Calculated properties

[HISS] potassium plutonium chloride K2PuCl6 in P-3m1, No. 164: net spin moment = 0.44 Bohr magnetons per atom
[DFT-r2SCAN] CrTiTaC3 in Imm2, on the lattice of CrZrTaC3: average nearest-neighbor distance ⟨d_NN⟩ = 2.230 Å, average of the 6 shortest interatomic distances from the Ti site = 2.241 Å